Simulation summary

Within r²SCAN, CsSnBiI₅Br in Cc (remark: doubtful: it includes the strain energy of another functional's geometry) is found to have an excess enthalpy over a mechanical mixture of P3̄1c CsSnBiBr₆ and P3̄1c CsSnBiI₆ of -0.529 meV per atom.